Q: What does r²SCAN give for Al1 Ni3 Ta2(10-10) surface (P6<sub>3</sub>/mmc, #194) (film 8.4 angstroms in thickness)?
A: The density of states within about 0.2 eV of the Fermi level is 1.244 states/eV per atom.

Task: estimate the GGA-PBEsol result for Co substituting for Fe in Hf2FeIn (P4/mmm) (25% Co).
Answer: density of states within about 0.4 eV of the Fermi level 0.883 states/eV per atom, spin polarisation near the Fermi level 4.47 % and largest spin moment on one atom 0.849 μB

Task: estimate the WC result for Cu10 In1 Rh1 (Cm, #8) (remark: doubtful: it includes the strain energy of another functional's geometry).
Answer: formation energy 0.02 eV per atom

Task: estimate the HSE result for As substituting for Se in Cd2GeSe4 (I-4) (1 in 20).
Answer: lattice constant a 5.752 Å, lattice constant c 11.64 Å, mean distance from the doped site to its 3 nearest neighbours 2.570 Å and change in volume per atom 0.341 %

Q: What does GGA-PBEsol give for Co1 Pd1 Ti4(101) surface (P4/mmm, #123) (film 11.4 angstroms in thickness)?
A: The surface energy is 2.26 J/m².

Task: estimate the EAM (force field) result for Cu2 Mo1 Ti5 (I4/mmm, #139).
Answer: bulk modulus 118 GPa

Task: estimate the PET-OMat-S (machine-learned potential) result for In3 La3 Pt2 (P-62m, #189).
Answer: elastic constant C44 30.71 GPa, Poisson's ratio (Hill average) 0.332, longitudinal speed of sound in a polycrystal 3.259 km/s, transverse speed of sound in a polycrystal 1.633 km/s and elastic Debye temperature 182.1 K

Q: What does HSE give for Hg3 Mg1 Te5 Zn1(11-20) surface (R3m, #160) (film 9.1 angstroms in thickness)?
A: The surface energy is 0.17 J/m².